First-principles data

With PBEsol at r²SCAN's lattice, we obtain for a pair made of Si on the Al site and a N vacancy defect in wurtzite aluminium nitride (charge 0, C3v symmetry) a mean distance from Si to 3 N neighbours (for the defect's Si) of 1.832 Å.